Computed values

## La2Pt2In [P4/mbm], Ga dopant on an In site, 1 in 6
r2SCAN meta-GGA results
substitution energy: 0.4 eV

## ScIBr [P21/m], S substituting for Br, 1 in 8
r²SCAN+D3(BJ) results
substitution energy: -0.9 eV

## Bi3InSe6 [Cmc21], Ga dopant on an In site, 1 in 4
DFT-LDA results
remark: doubtful: it includes the strain energy of another functional's geometry
substitution energy: -0.1 eV

## HfTiInAl [P4mm], Nb dopant on a Hf site, 1 in 8
GGA-PBEsol results
substitution energy: 0.2 eV

## Zr2Ti3Si4 [P21/c], Ga dopant on a Si site (next to 1 Si, 5 Ti and 3 Zr), 1 in 16
SevenNet-0 (machine-learned potential) results
substitution energy: 0.9 eV

## pyrite-type CdO2, N dopant on an O site, 1 in 16
BLYP+D3(BJ) results
remark: doubtful: it includes the strain energy of another functional's geometry
substitution energy: 2.4 eV

## AuSn3Sb2 [I4/mmm], Ge substituting for Sn (next to 4 Au and 2 Sb), 1 in 15
r2SCAN meta-GGA results
substitution energy: 0.8 eV

## CdSb2 [I4122], Pb dopant on a Sb site, 1 in 16
GGA-PBEsol results
substitution energy: 0.8 eV

## CrIr7 [Fm-3m], Ni dopant on a Cr site, 1 in 4
GGA-PBEsol results
substitution energy: 0.6 eV

## Hf6InSb [Pm-3], Bi dopant on a Sb site, 1 in 4
vdW-DF2 results
substitution energy: 0.7 eV

## Zr3O [R-3c], Cl dopant on an O site, 1 in 8
r2SCAN meta-GGA results
remark: doubtful
substitution energy: 4.8 eV

## BaHfS3 [Cmmm], O dopant on a S site (6-fold site), 1 in 18
MACE-MPA-0+D3(BJ) (machine-learned potential) results
substitution energy: -3.1 eV

## V3MnGa2C2 [P3m1], Ti dopant on a Mn site, 1 in 4
r2SCAN meta-GGA results
substitution energy: -1.0 eV

## Zn2Mo3O8 [P63mc], Sn dopant on a Zn site (4-fold site), 1 in 4
SCAN+rVV10 results
remark: doubtful: it includes the strain energy of another functional's geometry
substitution energy: 2.7 eV

## KYTe2 [R-3m], Sb dopant on a Te site, 1 in 14
GGA-PBEsol results
substitution energy: 2.2 eV

## 2H-WSe2 [P63/mmc], Ir substituting for W, 1 in 8
HSE06+D3(BJ) results
substitution energy: 3.2 eV